Simulation summary

formula; case; functional; remark; desorption energy of the product molecule [eV]
Ge(111) capped by a monolayer of F, one on each topmost Ge; "etch step (*Ge)GeF3 + HCl(g) → *GeH + GeClF3(g) (HCl breaking the last Ge-Ge back bond; once the site has reacted with 2 F2), A = 1.25 nm² per surface cell"; r2SCAN+rVV10; "not checked against measurements; a better way to the gas may need less; an adsorbed atom starts beneath the surface; other bonds change too"; 0.60
(110)-oriented CuCl surface; ligand transfer Cl* + HI → I* + HCl, which hands I to a top Cu atom (originally bonded to 3 Cl), A = 1.60 nm² per surface cell; HSE06-D3(BJ)//r2SCAN+rVV10; "not checked against measurements; includes a rearrangement after desorption; the whole slab distorted, so it may not be the real surface"; -0.43
Si0.5Ge0.5(100)-(2×1) slab with every dimer atom bonded to a single Cl; "etch step (*Si)GeCl3 + Cl(g) → *Si• + GeCl4(g) (Cl• breaking the last Ge-Si back bond, from the Ge side; once the site has reacted with 2 Cl2), starting geometry around one Ge atom: Ge-Cl bonds of 2.17, 2.18 and 2.19 Å, Ge-Si bond of 2.53 Å, in a cell of 1.22 nm²"; rev-vdW-DF2//r2SCAN+rVV10; "not checked against measurements; includes the strain of a crowded layer; one random arrangement of the alloy"; 0.32